First-principles data

Sr$_{2}$Rh$_{4}$CuSb$_{3}$ (P$\bar{4}$m2, #115), $\mathrm{V_{Sr}}$[0], 30 atoms/cell by DFT-r2SCAN => average outward relaxation of the first-neighbor shell around the defect -0.024 angstrom, largest host-atom relaxation distance 0.132 angstrom
Mg$_{14}$ZnGa (P$\bar{6}$m2, #187), $\mathrm{V_{Mg}}$[0] (next to 12 Mg), 48 atoms/cell by DFT-r2SCAN => average outward relaxation of the first-neighbor shell around the defect -0.038 angstrom, largest host-atom relaxation distance 0.047 angstrom
HfIr$_{6}$Ga$_{5}$ (Immm, #71), $\mathrm{Ir_{Ga}}$[0] (next to 4 Ga, 2 Hf and 8 Ir), 24 atoms/cell by DFT-r2SCAN => average outward relaxation of the first-neighbor shell around the defect 0.003 angstrom, largest host-atom relaxation distance 0.057 angstrom
Hf$_{3}$Ta$_{3}$NbC$_{7}$ (P1, #1), $\mathrm{Nb_{Hf}}$[0] (site 1 of 3), 28 atoms/cell by DFT-r2SCAN => average outward relaxation of the first-neighbor shell around the defect -0.015 angstrom, largest host-atom relaxation distance 0.025 angstrom
Ti$_{2}$Nb$_{4}$CN$_{5}$ (P1, #1), $\mathrm{V_{Ti}}$[0] (next to 6 N), 36 atoms/cell by DFT-r2SCAN => average outward relaxation of the first-neighbor shell around the defect 0.074 angstrom, largest host-atom relaxation distance 0.184 angstrom
Ba3Zn4Si4 (Immm), neutral Si-on-Zn antisite (4-fold site), 33-atom cell by DFT-r2SCAN => average outward relaxation of the first-neighbor shell around the defect -0.047 angstrom, largest host-atom relaxation distance 0.087 angstrom
Ta$_{4}$MoSSe$_{9}$ (R3m, #160), $\mathrm{S_{Se}}$[0] (site 2 of 9), 45 atoms/cell by r2SCAN+D3(BJ) => average outward relaxation of the first-neighbor shell around the defect -0.042 angstrom, largest host-atom relaxation distance 0.046 angstrom
ScHf$_{3}$Zn$_{8}$ (P3m1, #156), $\mathrm{Zn_{Hf}}$[0] (next to 3 Hf, 1 Sc and 12 Zn), 36 atoms/cell by DFT-r2SCAN => average outward relaxation of the first-neighbor shell around the defect 0.005 angstrom, largest host-atom relaxation distance 0.137 angstrom
Ga$_{3}$AlAs$_{2}$Sb$_{2}$ (C2, #5), $\mathrm{V_{Ga}}$[0] (site 2 of 2), 32 atoms/cell by DFT-r2SCAN => average outward relaxation of the first-neighbor shell around the defect -0.217 angstrom, largest host-atom relaxation distance 0.429 angstrom
SrCaTi$_{2}$O$_{6}$ (I$\bar{4}$2m, #121), $\mathrm{V_{Ti}}$[0], 40 atoms/cell by DFT-r2SCAN => average outward relaxation of the first-neighbor shell around the defect 0.087 angstrom, largest host-atom relaxation distance 0.221 angstrom
Ga$_{3}$AlN$_{4}$ (R3m, #160), $\mathrm{V_{Ga}}$[0] (site 3 of 3), 32 atoms/cell by DFT-HSE06 => average outward relaxation of the first-neighbor shell around the defect 0.199 angstrom, largest host-atom relaxation distance 0.254 angstrom
SnGe$_{7}$ (P$\bar{4}$m2, #115), $\mathrm{V_{Ge}}$[0] (site 3 of 4), 32 atoms/cell by DFT-r2SCAN => average outward relaxation of the first-neighbor shell around the defect -0.219 angstrom, largest host-atom relaxation distance 0.262 angstrom